compound; case; theory; remark; result
an O vacancy with added 2 H near the interface of amorphous Al2O3 on amorphous InGa3Zn2O8; 5.2 Å into the amorphous Al2O3 from interface 1; TASK; "one site in one model; one charge is only metastable; the same calculation in HSE06 missed its lab check"; "E_t − E_v (+2/+1), a-InGa3Zn2O8 4.97 eV; E_t − E_v (+2/0), a-InGa3Zn2O8 2.97 eV"
O vacancy in the vicinity of the a-InGa3Zn2O8/a-HfO2 interface; 2.6 Å deep in the a-InGa3Zn2O8 layer measured from interface 2, bonded to 1 Ga, 1 In and 1 Zn; TASK; "one site in one model; a metastable level in HSE06; the same calculation in HSE06 missed its lab check"; E_t − E_v (+1/0), a-InGa3Zn2O8 1.38 eV